First-principles data

Q: What does r²SCAN give for a neutral Ni-on-Co antisite (Ni_Co) in Co2 Fe1 Ni4 Pt1 (Pmmm) (32-site supercell)?
A: The density of states within about 0.4 eV of the Fermi energy is 0.757 states/eV per atom, the electron spin polarization in an energy window around EF is -63.62 %, the total spin magnetic moment of the cell is 39.5 Bohr magnetons and the largest local magnetic moment (spin contribution) is 3.075 Bohr magnetons.

Task: estimate the PBEsol result for neutral Cu in an interstitial position (Cu_i) in Ag2 Ba1 F8 Ir1 (P2/m) (36-site supercell).
Answer: density of states within about 0.4 eV of the Fermi energy 0.446 states/eV per atom, electron spin polarization in an energy window around EF -30.87 %, total spin magnetic moment of the cell 1.995 Bohr magnetons and largest local magnetic moment (spin contribution) 0.384 Bohr magnetons

Q: What does HISS give for the neutral Zr vacancy (V_Zr) (3-fold site) in Hf2 N4 Zr3 (P-3m1) (36-site supercell)?
A: The density of states within about 0.4 eV of the Fermi energy is 0.318 states/eV per atom.

Task: estimate the LDA result for a neutral Mg-on-Ni antisite (Mg_Ni) in B1 Mg2 Ni3 (R-3m) (24-site supercell).
Answer: density of states within about 0.4 eV of the Fermi energy 0.442 states/eV per atom